Within LDA, monoclinic rubidium potassium indium bromide Rb2KInBr4 in P2/m, No. 10 (uniaxially strained by -1% along [001]) is found to have a calculated energy gap of 2.90 eV.
Within r2SCAN+rVV10, 3R-WS2 in R3m, No. 160 (biaxially strained by +4.5% in the (0001) plane) is found to have a strain energy of 64.83 meV atom⁻¹ and a ⟨σ_∥⟩ (tension positive) of 12.10 GPa.